When Y₈In (I4/mmm, no. 139) is calculated with DFT (r2SCAN), the magnetic moment per atom is 0.0 μ_B/atom. When Y₂Ti₃Si₄ (P2₁/c, no. 14) is calculated with DFT (r2SCAN), the magnetic moment per atom is 0.1 μ_B/atom. We ran DFT (r2SCAN) on Mg2MnB6 (Pbam) and found that its magnetic moment per atom is 0.0 μ_B/atom. When GdY₂As₃ (P3̄m1, no. 164) is calculated with DFT (r2SCAN), the magnetic moment per atom is 1.2 μ_B/atom. We ran DFT (r2SCAN) on Ti₃CoIr₂GaAl₂ (Amm2, no. 38) and found that its magnetic moment per atom is 0.0 μ_B/atom. When HfCo (Cmcm, no. 63) is calculated with DFT (r2SCAN), the magnetic moment per atom is 0.0 μ_B/atom. We ran r²SCAN+rVV10 on Na₅Ce₃Se₈ (R3̄m, no. 166) and found that its magnetic moment per atom is 0.1 μ_B/atom. We ran DFT (r2SCAN) on AgMn2Se4 (Fd-3m) and found that its magnetic moment per atom is 1.0 μ_B/atom. We ran r²SCAN+rVV10 on Ba₂EuTe₃ (P3̄m1, no. 164) and found that its magnetic moment per atom is 1.2 μ_B/atom. We ran r²SCAN+rVV10 on RbLiPa2Te5 (I4/mcm) and found that its magnetic moment per atom is 0.2 μ_B/atom. When Ba₆As₂NS (P2₁/c, no. 14) is calculated with r²SCAN+rVV10, the magnetic moment per atom is 0.1 μ_B/atom. When Mn₂CrGe (Fm3̄m, no. 225) is calculated with DFT (r2SCAN), the magnetic moment per atom is 1.0 μ_B/atom.